First-principles data

crystal	symmetry	system	theory	result
tetragonal W2CrCN2	No. 139	-	optB88-vdW	calculated band gap E_g 0.00 eV
monoclinic Cu10Ag4PtNi	No. 6	+3% uniaxial deformation along [001], cell otherwise fixed	r2SCAN meta-GGA	mean NN distance 2.588 Å; minimum first-shell distance around Ag 2.657 Å; maximum distance from Ag to its first-shell neighbors 2.977 Å
orthorhombic NiTaGe	No. 62	-	HSE06 hybrid DFT	calculated band gap E_g 0.00 eV
Nb2Ga	I4/mmm	-	PET-OMAD-S (machine-learned potential)	bulk modulus B_0 151 GPa